When an O atom (bonded to 1 In, 1 Ga and 2 Zn; 3.45 Å from the defect) at an O vacancy with one H 4.2 Å away (charge -1; as H on metal; the missing O was bonded to 2 In and 2 Ga; the metals nearest to the vacant site are In at 1.6 Å, Zn at 1.8 Å, Ga at 1.9 Å, Ga at 3.1 Å and Ga at 3.6 Å) in amorphous In-Ga-Zn oxide (In:Ga:Zn = 2:3:1) is calculated with HSE06 on r2SCAN geometries (remark: such values missed their lab check; a learned potential made the glass; it may ionize in a larger cell; metals trap two of the electrons, and in HSE06 such forms are almost never as stable as charge +1), the C_Q(¹⁷O) is 2.93 MHz.

We ran DLPNO-CCSD(T)/CBS//B3LYP-D4 plus ωB97M-V/SMD solvation on the Si etch reaction in which HF(aq) and H₃O⁺(aq) cleave the Si-Si bond of the model cluster SiH₂F-SiH₃ (3 extra explicit H2O, [preassociated etchant] = 1 M, associative mechanism) (remark: this method missed its lab check) and found that its Gibbs free energy of activation ΔG‡ at 25 °C for the greatest climb from the reactants or any previously reached minimum is 125.4 kJ mol⁻¹ and its log10(k_Eyring/s⁻¹) per bond at 25 °C with 1 mol/L pre-associated etchant is -9.2.

When Lu-doped monoclinic HfO₂ (P21/c) with Lu on 6.25% of cation sites and charge-compensating vacancies on 1.56% of O sites (on a (111) polar-phase template at 0% epitaxial strain, in its own energetically favored orientation, one Hf₃₀Lu₂O₆₃ quasirandom configuration) is calculated with DFT-r2SCAN (remark: not checked against measurements; the monoclinic phase is strongly distorted), the pseudocubic lattice parameter, shortest axis is 5.075 Å, the intermediate pseudocubic lattice parameter is 5.182 Å and the long-axis lattice parameter of the pseudocubic cell is 5.406 Å.

When (CH₃)₃CNH₂* → CH₃C(CH₂)(CH₃)NH₂* + H* on Ru(0001) with 2.9 trimethylenemethane units per nm² preadsorbed (1.02 nm² cell, tmm: trimethylenemethane) is calculated with harmonic transition-state theory on optB88-vdW//rev-vdW-DF2 (remark: the same calculation in rev-vdW-DF2 missed its lab check on clean surfaces' barriers; may be too fast, as any rise to the separated fragments isn't counted), the decadic logarithm of the forward rate coefficient in s⁻¹ at 200 °C is -1.1, the decadic logarithm of the forward rate coefficient in s⁻¹ at 300 °C is 0.9, the decadic logarithm of the forward rate coefficient in s⁻¹ at 400 °C is 2.2 and the log10 of the unblocked reaction probability per gas-surface encounter at 300 °C (no blocking by the layer) is -11.1.

We ran DFT-HSE06 on the Ca_Al–Ge_Al complex in α-Al₂O₃ (charge -1, spin 1/2, about C3 symmetry, nucleus: Ca with 6 O at 2.07 to 2.29 Å, part of the defect, 2.88 Å from the atom with the most spin) (remark: this charge is never the stable one) and found that its quadrupole coupling constant e²qQ/h of ⁴³Ca is -5.14 MHz, its quadrupolar asymmetry parameter η_Q is 0.00, its Voronoi spin population of the atom is -0.001 electrons and its d contribution to the site's PAW-sphere spin magnetisation is -0.001 electrons.

When GaN in #216 (tensile loading in the [100] direction, uniaxial stress state) is calculated with RPBE (remark: not checked against measurements; in r2SCAN an instability sets in before the peak), the ε_eng at peak tensile stress is 40 %.

When Ni at the Σ5 (001) twist grain boundary in bcc Mo (one solute atom per 0.99 nm²) is calculated with DFT-PBEsol (remark: the same calculation in r2SCAN missed its lab check), the energy change on moving the solute from a substitutional site in bulk Mo to the most stable segregation site is -1.19 eV.

When an unsupported 6-cation-layer ZrO₂ (1̄11) slab cleaved from the monoclinic P21/c phase (adsorbate 2 H₂O on each face, 1 Sr on Zr site(s) and 1 O vacancy per 44 Å² surface cell, dopants in the second cation layer from a face) is calculated with one-shot HSE06 on r2SCAN+rVV10 orbitals and geometries (remark: the same calculation in r2SCAN+rVV10 missed its lab check), the Sr dopant segregation energy from the center of the film (negative favors segregation) is -0.228 eV per Sr.

We ran optB88-vdW on rev-vdW-DF2 geometries on an ordered monolayer of the carboxylic acid C13H23F3O2 (R-COOH → RCOO* + ½ H2, R = 12,12,12-trifluorododecyl) on bare (100)-oriented TiN surface (packing density 3.74 molecules/nm², 1 per supercell) (remark: not checked against measurements) and found that its reaction energy per molecule relative to the uncoated surface and gas-phase molecules (negative = favorable) is -3.79 eV.

We ran RPBE ΔSCF on r2SCAN+rVV10 geometries on a surface Pd atom (bonded to H and 9 Pd; level with the adsorbate-free surface's top heavy atom; one of 3 alike) beside the adsorbed product of the step H2O → OH* + H* (H2O dissociates at a bond to H) on adsorbate-free Pd (111) facet (surface concentration Γ = 0.95 nm⁻²) (remark: the product may have lower forms) and found that its Pd 3d5/2 binding energy (referenced to the Fermi level, calibrated to one measured line) is 335.04 eV and its Pd 3d5/2 CLS relative to the substrate component is -0.05 eV.

When an ordered monolayer of the sulfonic acid C8H18O3S (R-SO3H → RSO3* + ½ H2, R = octyl) on Rh(111) (clean surface) (packing density 3.22 molecules/nm², 1 per supercell) is calculated with optB88-vdW on rev-vdW-DF2 geometries (remark: not checked against measurements), the reaction energy per molecule relative to the uncoated surface and gas-phase molecules (negative = favorable) is -1.96 eV.

When planar-constrained hexagonal h-Zn₀.₆₇Mg₀.₃₃O with 8.33% of the cations replaced by Ca (fully relaxed, single Zn₂₈Mg₁₆Ca₄O₄₈ SQS) is calculated with r2SCAN+rVV10, the average effective coordination number of Zn is 4.6, the mean Zn bond length is 2.045 Å, the average effective coordination number of Mg is 4.7, the mean Mg bond length is 2.038 Å, the average effective coordination number of Ca is 4.9 and the mean Ca bond length is 2.213 Å.

We ran RPBE on r2SCAN geometries on a Hf_Ru center in RuAl in #221 (rich limits from the elemental reference phases or the onset of spontaneous vacancy formation, neglecting secondary compound phases) (remark: not checked against measurements) and found that its solution energy of Hf under Ru-rich conditions, relative to bulk Hf is 0.33 eV and its solution energy of Hf under Al-rich conditions, relative to bulk Hf is -0.94 eV.

We ran DFT-r2SCAN on ZrN in Fm-3m (in shear on (111) along [1-10], other stresses relaxed) and found that its relative change in shear-plane spacing at 21% shear strain is 4.3 %, its relative change in shear-plane spacing at 24.5% shear strain is 5.8 %, its relative change in shear-plane spacing at 28% shear strain is 7.3 % and its relative change in shear-plane spacing at 31.5% shear strain is 9.0 %.

We ran HSE06 on r2SCAN geometries on an O atom (bonded to 3 Ga; 3.53 Å from the defect) at interstitial H (charge +1; as a hydroxyl; nearest metals Ga at 2.4 Å, Ga at 2.5 Å, Ga at 2.7 Å, Ga at 3.1 Å and Ga at 3.4 Å) in amorphous Ga-Zn oxide (Ga:Zn = 5:1) (remark: such values missed their lab check; a learned potential made the glass; includes a lasting rearrangement of the glass) and found that its C_Q(¹⁷O) is 6.81 MHz.

We ran r2SCAN with half a core hole on an O atom (neighbours Ga at 1.83 Å (which has 4 O), Zn at 1.96 Å (4 O), In at 2.10 Å (5 O)) in amorphous multicomponent oxide with In, Ga and Zn cations in a mole ratio of 4:2:3 (defect-free quenched configuration #6, spectral broadening 1 eV, measured ZnO peak used as the energy calibration standard) (remark: not checked against measurements; a learned potential made the glass) and found that its oxygen K-edge photoabsorption cross section at peak 1 of 4 is 1.34 Mb, its peak absorption cross section at the oxygen K edge (2nd peak out of 4) is 0.96 Mb, its photoabsorption cross-section σ at the 3rd of 4 O K-edge peaks is 0.60 Mb and its absolute height of the 4th of 4 oxygen K-edge XAS peaks is 0.45 Mb.

When an O atom (bonded to 2 In and 2 Zn; 2.58 Å from the defect) at an O vacancy holding one H (charge +1; as H on metal; the missing O was bonded to 1 In and 2 Zn; nearest metals Zn at 1.7 Å, Zn at 1.7 Å, Zn at 2.8 Å, In at 3.0 Å and In at 3.3 Å) in amorphous multicomponent oxide with In, Ga and Zn cations in a mole ratio of 1:1:4 is calculated with DFT-r2SCAN (remark: not checked against measurements; a learned potential made the glass; includes a lasting rearrangement of the glass; without the cell's charged background, about 0.2 eV higher per unit of positive charge; with the core hole its sign may differ), the O 1s XPS binding energy shift (initial-state approximation) referenced to the mean of all O sites in the defect-free film is -0.17 eV and the O 1s BE shift (initial state only, same atom, defective minus pristine) is -0.26 eV.

When an In atom (neighbours O at 2.04, 2.15, 2.18, 2.20, 2.24 and 2.36 Å; nearest metal Ga at 2.92 Å; 3.67 Å from the defect) at an O vacancy (charge +1; the missing O was bonded to 3 Ga; nearest metals Ga at 2.1 Å, Ga at 2.5 Å, Ga at 2.6 Å, Zn at 2.7 Å and Ga at 3.5 Å) in amorphous multicomponent oxide with In, Ga and Zn cations in a mole ratio of 1:3:2 is calculated with HSE06 on r2SCAN geometries (remark: not checked against measurements; a learned potential made the glass; this method's Ga and In couplings were 30 to 70% too small in two measured radicals; the isotropic part lacks core polarization; this form is never the stable one in HSE06), the A_iso(¹¹⁵In) is 55.6 MHz, the smallest-magnitude eigenvalue of the In-115 hyperfine matrix is 53.3 MHz, the ¹¹⁵In hyperfine coupling tensor principal component (intermediate in magnitude) is 53.5 MHz and the principal hyperfine parameter A_ii of ¹¹⁵In (largest in magnitude) is 59.9 MHz.

When an O atom (bonded to 2 Ga and 2 Zn; 2.60 Å from the defect) at an O vacancy with one H 2.2 Å away (charge -1; as H on metal; the missing O was bonded to 1 Ga and 3 Zn; the metals nearest to the vacant site are Zn at 1.5 Å, Zn at 1.9 Å, Zn at 2.1 Å, Ga at 2.3 Å and Ga at 3.4 Å) in amorphous oxide of Ga and Zn in the atomic ratio 1:1 is calculated with DFT-r2SCAN (remark: such values missed their lab check; a learned potential made the glass; the structure isn't a minimum in HSE06; metals trap two of the electrons), the C_Q(¹⁷O) is -2.36 MHz and the η_Q is 0.83.

When the reaction cyclo[C(CH3)CH2CH2CHCH]* → MeCpH* + H* on Si-terminated ZrSi2(021) (axes c < a < b) (MeCpH: 1-methylcyclopentadiene) is calculated with rev-vdW-DF2 (remark: this method missed its lab check), the barrier height from the adsorbed reactant to the transition state is 1.16 eV.

We ran LAK on r2SCAN geometries on an O atom (bonded to 2 In, 1 Ga and 1 Zn at 1.87 to 2.21 Å) in amorphous multicomponent oxide with In, Ga and Zn cations in a mole ratio of 3:2:1 (quenched structure 3, no defects) (remark: such values missed their lab check; a learned potential made the glass; the sign means little, as η is near 1) and found that its C_Q(¹⁷O) is -2.68 MHz.

We ran DFT-PBEsol on a SnGeSSe monolayer of the SnS structure type whose top side carries Ge and Se and whose bottom side carries Sn and S (undisplaced configuration, polar-phase lattice constants) (remark: not checked against measurements) and found that its E − E_polar is 21.62 meV per 4-atom cell.

When interstitial Pd in WO3 in P21/c (in the growth that favours it most, with chemical potentials relative to the elements of 0 eV for Pd) is calculated with r2SCAN with HSE06 band edges (remark: a lower state may be missing; the defect may not keep this charge in a larger cell; not checked against measurements), the defect formation energy ΔH_D,q (q = -1, E_F = E_V) is 5.80 eV.

We ran PBEsol on r2SCAN+rVV10 geometries on an isolated slab with 6 metal-atom layers built from bulk ferroelectric Pca21 Hf₀.₅Zr₀.₅O₂ in the (100) orientation (polarization along c, layer-ordered Hf/Zr, 1×2 surface cell, clean faces, 1 Be on Hf sites and 1 O vacancy per 51 Å², dopants in the surface cation layer on the side whose vacuum level was lower in the undoped film) (remark: the same calculation in r2SCAN+rVV10 missed its lab check; the doped film is only metastable with the dopants in the middle; includes a rearrangement of a face with the dopants in the middle) and found that its segregation energy of Be from the film's middle, negative if favorable is -2.767 eV per Be.

When an Al atom (bonded to 3 C, and to N of the surface) of intact adsorbed AlMe3 on AlN(10-10), with one NH2 on each top Al and one H on each top N (coverage 1.08 per nm²) is calculated with r2SCAN on r2SCAN+rVV10 geometries, the Bader effective charge of aluminum in the ground state is 2.31 e, the Al Bader charge (core-hole state, incl. hole charge) is 2.38 e and the change in adsorbate Bader electron population from the ground state to the core-hole state (overestimates electron transfer) is 0.20.

We ran r2SCAN+rVV10//rev-vdW-DF2 on the reaction Zr(CH3CH(CH2)CH3)F3* + H* → ZrF3* + CH3CH(CH3)CH3* on Al-terminated D023-ZrAl3(110) (remark: this method puts whole depositions too far uphill) and found that its reaction energy with each species adsorbed separately is 0.47 eV.

We ran RPBE on rescaled r2SCAN geometries on a free-standing 0.6 nm diameter [110] nanowire of TaC in Fm-3m (8 atoms per repeat, as Ta4C4) and found that its maximum atomic magnetic moment is 0.31 μB, its lowest signed atom-resolved magnetic moment (positive along the largest moment) is -0.31 μB and its sum of local magnetic moments per 8-atom cell is 0.00 μB.

When the protonolysis reaction B(CH₃)₂(NH₂)(g) + NH₃(g) → B(CH₃)(NH₂)₂(g) + CH₄(g) is calculated with CCSD(T)//ωB97X-D3(BJ), the 298 K reaction enthalpy is -87.7 kJ mol⁻¹.

When the reaction Si-O + NH3 → Si-NH2 + H-O of one molecule with one Si-O bond in amorphous ZrSiO4 (at one 1.64 Å bond picked as typical, with the attacked Si bonded to 4 O, and the leaving O to 2 Si at an angle of 120° to the bond) is calculated with transition-state theory on r2SCAN+rVV10 (remark: not checked against measurements; a learned potential made the glass; other bonds change too; the search is unsure in glasses with a metal; the highest of 2 saddles; includes the molecule's move from another atom, where it may react more easily; no tunnelling or back reaction), the log10 rate coefficient (s⁻¹, molecule already at the bond, 400 °C) is -5.8 and the log10 rate coefficient (s⁻¹, molecule already at the bond, 900 °C) is 2.2.

When Ta-site Pt in amorphous Ta₄₀W₃₅Si₂₅ (site-averaged) is calculated with RPBE on r2SCAN geometries (remark: not checked against measurements; a learned potential made the glass; only 2 sites gave a value), the substitution energy relative to bulk Pt and bulk Ta is -0.19 eV.

When the (110) face of copper with one scandium atom incorporated substitutionally in its first atomic layer is calculated with BEEF-vdW on rescaled rev-vdW-DF2 geometries (remark: the same calculation in rev-vdW-DF2 missed its lab check on pure metals), the Sc-for-Cu substitution energy vs. solid scandium and copper is -0.50 eV and the segregation energy relative to the equivalent site 3.7 Å below the surface (negative if this site is favored) is -0.31 eV.

We ran DFT-HSE06 on Y,Mo-codoped polar orthorhombic Hf₀.₅Zr₀.₅O₂ (Pca2₁) with 12.5% Y and 6.25% Mo on the cation sites (fully relaxed, single Hf₁₃Zr₁₃Y₄Mo₂O₆₄ SQS) (remark: not checked against measurements) and found that its a lattice parameter is 5.308 Å, its lattice parameter b is 5.081 Å and its unit-cell edge c is 5.103 Å.